## Mg1 N1 O1 Se3 Y3(102̄) surface (space group P2₁/m)
r²SCAN+rVV10 results
remark: may be polar
surface energy: 0.91 J/m2

## In2 Sn1 Te1(211) surface (space group I4̄2d)
r2SCAN meta-GGA results
surface energy: 0.41 J/m2

## CaTbGaTe4 (space group Pnma), (101) surface
r²SCAN+rVV10 results
surface energy: 0.47 J/m2

## Mo1 O28 Si8 Y7(011) surface (space group P1)
r2SCAN meta-GGA results
surface energy: 1.22 J/m2

## SrW6O12 (space group R-3), (12-32) surface
r2SCAN meta-GGA results
surface energy: 1.57 J/m2

## Ca5 Pt3(211) surface (space group I4/mcm)
r2SCAN meta-GGA results
surface energy: 0.68 J/m2

## Ge16 Mg1 Na1 Rb13(102) surface (space group P2₁/c)
r2SCAN meta-GGA results
surface energy: 0.27 J/m2

## Tl₂ZnCl₄ (thallium tetrachlorozincate) (space group Pnma), (112) surface plane
r²SCAN+rVV10 results
surface energy: 0.25 J/m2

## (C₁₆H₁₇ONSe)(C₁₆H₁₇O₂N) (space group P1), (100) surface plane
r²SCAN+D4 results
surface energy: 0.12 J/m2

## Ca1 Li4 Mg2 N6 Si2(010) surface (space group C2/m)
r2SCAN meta-GGA results
surface energy: 1.17 J/m2

## ZrAl2Ge (space group Pmma), (112) surface
r2SCAN meta-GGA results
surface energy: 1.08 J/m2

## C2 Hf1 Mo1(112̄8) surface (space group P6₃/mmc)
r2SCAN meta-GGA results
surface energy: 2.97 J/m2